Computed values

alpha-quartz germania, silicon at the germanium position complexed with aluminum at the germanium position (SiGe–AlGe), charge +1, spin 1, about C1 symmetry, nucleus: Ge with 4 O at 1.71 to 1.86 Å, 1.86 Å from the atom with the most spin by DD-PBE0 on HSE06 geometries (remark: the isotropic part lacks core polarization) => ⁷³Ge Fermi contact hyperfine interaction 5.70 MHz, ⁷³Ge dipolar hyperfine constant T (A∥ = a_iso + 2T) 0.20 MHz